tetragonal Hf2Fe4SnC (P4/mmm) (keeping the Ti2Fe4SnC lattice) was studied in PBE (remark: doubtful), where its N(E) within ~0.2 eV of EF equals 0.218 states/eV per atom.

Within PBEsol, cubic Y3InC (Pm-3m) (biaxially strained by -2.4% in the (110) plane) is found to have a volume of 22.2 Å³ per atom.

trigonal ScInAlN3 (P3m1) (strained +5.4% in shear between [1-100] and [0001]) was studied in AM05, where its effective mass of electrons equals 0.46 mₑ.

beta-Si3N4 (P63/m) (+2% biaxial strain in the (0001) plane) was studied in CHGNet 0.3.0 (machine-learned potential), where its energy relative to the unstrained structure equals 11.00 meV/atom and its mean biaxial stress (tension positive) equals 7.917 GPa.